crystal, system, functional, remark, result
CH2CHCHCH adsorbed on Ru(10-11), -, rev-vdW-DF2, -, net Bader charge on the adsorbate -0.65 e; work function change on adsorption (one adsorbate per 0.93 nm²) -0.69 eV; highest harmonic wavenumber of the adsorbate 3011 cm-1
"O3/anatase-TiO2(101), clean surface", "non-dissociative adsorption, θ = 0.86 nm⁻²", r2SCAN+rVV10, -, net Bader charge on the adsorbate -0.01 e; vacuum level shift on adsorption -0.13 eV
"AlCl3 adsorbed on Mo(110), with half a layer of O in threefold hollows (2×1)", "coverage 0.89 per nm², intact", r2SCAN+rVV10, "at best metastable, as a reacted form is lower in r2SCAN+rVV10", net Bader charge on the adsorbate 0.17 e; work function change on adsorption 0.20 eV
W(CO)* on Si-terminated t-WSi2(112), -, rev-vdW-DF2, -, net Bader charge on the adsorbate -0.08 e; work function change on adsorption (one adsorbate per 1.24 nm²) 0.14 eV; highest harmonic wavenumber of the adsorbate 1921 cm-1
CN/Ni(111), -, rev-vdW-DF2, -, net Bader charge on the adsorbate -0.82 e; work function change on adsorption (one adsorbate per 0.85 nm²) 0.12 eV; highest harmonic wavenumber of the adsorbate 1549 cm-1
CO on I-precovered Rh(111) (4.0 I/nm²), cell cross-section 1.01 nm^2, rev-vdW-DF2, -, net Bader charge on the adsorbate -0.38 e; work function change on adsorption 0.27 eV; highest harmonic wavenumber of the adsorbate 1698 cm-1
"Rh(CH2CHCH2)(CO) adsorption on Si-terminated MnP-type RhSi(011), axes ordered b < a < c", -, rev-vdW-DF2, -, net Bader charge on the adsorbate -0.82 e; work function change on adsorption (one adsorbate per 1.58 nm²) -0.24 eV; highest harmonic wavenumber of the adsorbate 3109 cm-1
"3-hexyne adsorbed on Si(100)-(2×1), with one OH and one H on each dimer, and every OH on the same side of the row", "non-dissociative adsorption, θ = 0.85 nm⁻²", r2SCAN+rVV10, "at best metastable, as a reacted form is lower in r2SCAN+rVV10", net Bader charge on the adsorbate 0.06 e; vacuum level shift on adsorption -0.37 eV